Simulation summary

| Crystal | Symmetry | System | Method | Volume per atom [Å3/atom] |
|---|---|---|---|---|
| ZrTi3S8 | R-3m | at 6 GPa | DFT-PBEsol | 17.8 |